Crystal  Space group  Theory  Result
YNi2Si2  I4/mmm  r²SCAN  magnetic moment 0.00 μB per atom
FeRuP  Pnma  r²SCAN  largest atomic moment 1.71 μB; magnetisation 0.00 T; size of the spin polarisation at Fermi level 0.0 %; lead of parallel spins over the best other order -40 meV per magnetic atom